PET-OMAD-S (machine-learned potential) run on ZnSiN2 (I-42d), +1.2% biaxial strain parallel to (001) finished: E(ε) − E(0) = 2.407 meV per atom, mean in-plane stress (negative in compression) = 3.137 GPa
rev-vdW-DF2 run on InAl3AsSb3 (R3m) finished: E_form = -0.20 eV atom⁻¹
DFT (LDA) run on CaSn2 (P-3m1), +4.5% [11-20] uniaxial strain finished: volume = 28.5 Å^3/atom
DFT-r2SCAN run on FeCd2Ag (P4/mmm), +3% biaxial strain in (001), no Poisson relaxation finished: total magnetic moment per atom = 0.73 Bohr magnetons per atom